Y2NiZnSi2 [Pmm2], at 2.5 GPa by PET-OMat-S (machine-learned potential) (remark: without LO-TO splitting) → highest Γ-point phonon frequency 368 cm⁻¹
CuAl2-type NiTa2 by PET-OMat-S (machine-learned potential) → ΔH_f -0.24 eV/atom
AlGa2InP4 [Amm2, #38] by GFN1-xTB (tight binding) → lowest zone-center optical phonon frequency (negative if imaginary) 55.83 cm⁻¹
Bi3InS6 [R3m, #160] by rVV10 → mean atomic volume 25.9 Å3/atom
AlInWO6 [P312] by DFT-PBEsol → average ε_∞ 5.852, static refractive index n(0) averaged over directions 2.419, birefringence n_∥ − n_⊥ relative to the optic axis 0.187
AlBr4Hg2In [P1, #1], lattice parameters set to Hg2InAlCl4 values by AM05 → theoretical VBM–CBM gap 0.89 eV
InAl3N3Sb [Pm] by SevenNet-0 (machine-learned potential) (remark: doubtful: it relaxed to a cell whose proportions differ from the given one's by over 8%) → mean atomic volume 16.9 Å3/atom
PtS6SnZr [Cm, #8] by rVV10 → mean atomic volume 21.9 Å3/atom
Li2TeBr4I2 [I4/m] by DFT-PBEsol (remark: without LO-TO splitting) → highest Γ-point phonon frequency 230 cm⁻¹
Au2CaIn [P4/mmm, #123] by MS2 → mean atomic volume 21.1 Å3/atom
Mo7Rh [P4/mmm, #123] by DFT (r2SCAN) → DOS near E_F (about ±0.2 eV) 1.006 states/eV per atom
CNNb2Zr2 [P2/m, #10] by HSEsol → DOS near E_F (about ±0.2 eV) 0.288 states/eV per atom
CuGeP2 [I-42d, #122], +2% (001) biaxial strain by PET-OMat-S (machine-learned potential) (remark: without LO-TO splitting) → highest Γ-point phonon frequency 342 cm⁻¹
SrPb2O2I2 [C2/m], +3% biaxial strain in the (001) plane, other dimensions held by r2SCAN+rVV10 (remark: without LO-TO splitting) → highest Γ-point phonon frequency 427 cm⁻¹
Pd3W [I4/mmm, #139], at 5 GPa by r2SCAN+D3(BJ)-ATM → DOS near E_F (about ±0.2 eV) 0.598 states/eV per atom, mean Fermi velocity ⟨v_F⟩ 4.279 10⁵ m/s
Co3Hf5 [P4/mmm, #123] by vdW-DF-cx → ΔH_f -0.31 eV/atom